Q: What does B3LYP-D4/C-PCM give for TS2 (ScF2(H2O)-NHSc(OH)2(H2O) + H3PO4, Sc–N cleavage, ScN cluster model, aq.) (3 further explicit waters, etchant at 1 mol/L, a path on which the metal first binds the new group; at this point: Sc-N breaks and H transfer)?
A: The Sc–N distance to the leaving group is 2.883 Å and the modulus of the imaginary frequency ωi is 225 1/cm.